Simulation summary

4H-silicon carbide in P63mc, nearest-neighbor Sc_Si–O_i pair, 4H polytype, charge 0, spin 1/2, on the quasi-cubic site of Si, about Cs symmetry, nucleus: Si with 4 C at 1.83 to 1.88 Å, 1.83 Å from the atom with the most spin, mean of 2 alike
functional: HSE06
remark: the isotropic part lacks core polarization
principal ²⁹Si hyperfine value (smallest in size): 26.4 MHz
principal ²⁹Si hyperfine value (middle in size): 28.0 MHz
principal ²⁹Si hyperfine value (largest in size): 29.5 MHz

c-silicon, nearest-neighbor Pt_Si–Te_Si pair, charge +1, spin 1/2, about Cs symmetry, nucleus: Si with 4 Si at 2.35 to 2.37 Å, 3.88 Å from the atom with the most spin, mean of 2 alike
functional: HSE06
remark: the isotropic part lacks core polarization
principal ²⁹Si hyperfine value (smallest in size): -28.2 MHz
principal ²⁹Si hyperfine value (middle in size): -29.5 MHz
principal ²⁹Si hyperfine value (largest in size): -43.9 MHz